{"compound": "reaction Ir(CH2CHCHCH2)(Cp)* + O* → Ir(CH2CHCCH2)(Cp)* + OH* on Ir(211) precovered with 7.7 O per nm²", "system": "A = 1.82 nm²", "method": "RPBE//rev-vdW-DF2", "activation barrier with respect to the separately adsorbed reactants [eV]": 1.39}
{"compound": "reaction Rh(acac)(CO)2* + O* → Rh(CO)2* + CH3C(O)2CHC(CH3)O* on Rh(211) precovered with 7.9 O per nm²", "system": "1.78 nm² cell, acac: acetylacetonate", "method": "rev-vdW-DF2", "remark": "this method missed its lab check on clean surfaces' barriers; the surface itself rearranges; the layer rearranges into a higher form than its reference, and a lower one may exist; the barrier may be too low, as DFT didn't follow the whole path; DFT didn't follow the whole path", "activation barrier with respect to the separately adsorbed reactants [eV]": 1.15}